crystal  symmetry  case  theory  remark  result
TiWSi4  F222  (110) surface, 4.0 Å film  optB88-vdW  -  near-Fermi-level density of states (DOS, window half-width ≈ 0.2 eV) 0.485 states/eV per atom
BaSi2  P6/mmm  (11-20) surface, 4.1 Å film  PBE+D3(BJ)  -  work function φ 3.29 eV
TiWS2Se2  -  2D form  optB86b-vdW  -  work function φ 5.94 eV
β-BeO  -  neutral O vacancy, 32-atom host supercell, Be-rich regime  RPBE+D3  doubtful: it includes the strain energy of another functional's geometry  formation enthalpy 1.95 eV
rock-salt HfN (001) surface  Fm-3m  d_slab = 9.0 Å  LDA  -  near-Fermi-level density of states (DOS, window half-width ≈ 0.2 eV) 0.432 states/eV per atom
B2 CaCd  Pm-3m  (110) surface, 13.3 Å film  PET-OMat-S (machine-learned potential)  -  surface formation energy 0.53 J/m²
Mg2Pt3O8  R-3m  -  HSE06@PBE  -  theoretical smallest direct gap 3.547 eV
pyrite-type AuSb2  -  Bi replacing Sb, 12.5% Bi-doped  BLYP  -  near-Fermi-level density of states (DOS, window half-width ≈ 0.4 eV) 0.433 states/eV per atom
In2CO (11-20) surface  P-6m2  d_slab = 5.8 Å  LDA  doubtful  near-Fermi-level density of states (DOS, window half-width ≈ 0.2 eV) 0.102 states/eV per atom
dhcp Co (0001) surface  -  d_slab = 14.1 Å  LDA  -  near-Fermi-level density of states (DOS, window half-width ≈ 0.2 eV) 0.930 states/eV per atom; electron spin polarization in an energy window around E_F -63.60 %; maximum atom-resolved spin moment 1.705 μ_B
W2Mo2Te5SSe2  Cm  neutral Te vacancy (site 5 of 5), calculated in a cell of 24 atoms  PBEsol0  -  theoretical widest gap in the density of states around E_F 1.393 eV; theoretical E_gap (HOMO-LUMO) 1.393 eV
NbSnS4  C2/m  2D form, 2L  PBE+D3(BJ)  -  near-Fermi-level density of states (DOS, window half-width ≈ 0.2 eV) 0.439 states/eV per atom
InGaSSe  P-3m1  2D form, 1 layer thick  PET-OMAD-S (machine-learned potential)  doubtful: it includes the strain energy of another functional's geometry  formation energy -0.50 eV/atom
SnGe2SiO8  Pm  -  HSE06@PBE  -  theoretical energy gap 3.21 eV
A15 Cr3Pt  -  neutral Pt vacancy, calculated in a cell of 32 atoms  PBEsol  doubtful  total magnetic moment per cell 2.548 μ_B
fluorite-type Al2Cu  Fm-3m  neutral Cu vacancy, 48-atom cell  PW91  -  near-Fermi-level density of states (DOS, window half-width ≈ 0.4 eV) 0.302 states/eV per atom